DFT results

## HgZn2SeTe2 (P3m1), -1.2% biaxial strain in the (0001) plane
PBE+D3 results
strain energy: 2.275 meV per atom
average in-plane normal stress (+ tensile, − compressive): -1.054 GPa

## hexagonal Re (#194), [0001] axis strained uniaxially by +2%
PET-MAD-S 1.6 (machine-learned potential) results
strain energy: 8.626 meV per atom
stress along the uniaxial loading direction (positive for tension): 9.443 GPa

## rhombohedral RuCo₂NiSi₈ (#160), [11̄00] axis strained uniaxially by -1%
MACE-MPA-0 (machine-learned potential) results
strain energy: 0.417 meV per atom
stress along the uniaxial loading direction (positive for tension): -0.991 GPa

## rutile-type WO₂, biaxially strained by +1.6% in the (001) plane, cell otherwise fixed
PET-MAD-S 1.6 (machine-learned potential) results
strain energy: 12.58 meV per atom
average in-plane normal stress (+ tensile, − compressive): 11.10 GPa